c-Si, H$_\text{i}$–Pd$_\text{Si}$ complex, charge 0, spin 1/2, about C1 symmetry, nucleus: Si with 4 Si at 2.35 to 2.37 Å, 5.89 Å from the atom with the most spin by HSE06 (remark: the isotropic part lacks core polarization) → ²⁹Si Fermi contact term -20.1 MHz, axial component b of the ²⁹Si hyperfine tensor (A∥ = a + 2b) -3.59 MHz